## TaGe2(11-20) surface (P6222), film thickness 4.1 Å
DFT (PBEsol) results
surface formation energy: 1.61 J m⁻²

## W2S3Se (Imm2), Cl substituting for S (site 3 of 3), 1 in 12
r2SCAN+D3(BJ) results
calculated width of the largest electronic gap close to E_F: 0.569 eV
calculated energy gap between occupied and unoccupied states: 0.000 eV

## RhRuMnSi (F-43m)
PET-OMat-S (machine-learned potential) results
mean atomic volume: 13.1 Å^3/atom

## SiO2(001) surface (P21/c), film thickness 4.1 Å
DFT (PBEsol) results
EA: 2.78 eV
lab value: SiO2 (amorphous): electron affinity = 0.9 eV (300 K, approximate)

## PtRh2Ir(11-20) surface (R-3m), film thickness 5.4 Å
SevenNet-0 (machine-learned potential) results
surface formation energy: 1.96 J m⁻²

## CuScSrTe3(010) surface (P21/m), film thickness 6.3 Å
DFT (r2SCAN) results
EA: 3.75 eV

## ilmenite-type ZnGeO3 (R-3), Co-for-Zn substitution, Co doping level: 12.5%
hybrid DFT (HSE06) results
calculated width of the largest electronic gap close to E_F: 3.639 eV
calculated energy gap between occupied and unoccupied states: 3.639 eV
net spin magnetic moment per cell: 3 Bohr magnetons
maximum local spin moment: 2.678 Bohr magnetons

## CuI2Br (P21/m)
hybrid DFT (HSE06) results
remark: doubtful: it includes the strain energy of another functional's geometry
formation energy from the elements: -0.32 eV/atom

## Mo3Ni2O8 (P63mc), Fe-for-Ni substitution (4-fold site), 1 in every 4 substituted
DFT (r2SCAN) results
remark: doubtful: a label or description may not fit the structure that was computed
density of states within about 0.4 eV of the Fermi energy: 0.206 states/eV per atom
spin polarisation near the Fermi level: -79.10 %
net spin magnetic moment per cell: 10 Bohr magnetons
maximum local spin moment: 3.870 Bohr magnetons

## ordered Mg0.5Cd0.5O(010) surface (Pmmn), film thickness 4.5 Å
DFT (r2SCAN) results
ionisation energy: 5.15 eV

## Co3AlMo2Ti6 (Cmmm)
EAM (force field) results
bulk modulus B_0: 125 GPa

## MgZn2S3 (P31m), P substituting for S (next to 4 Zn), 1 in 18
DFT (r2SCAN) results
net spin magnetic moment per cell: 0.999 Bohr magnetons
maximum local spin moment: 0.216 Bohr magnetons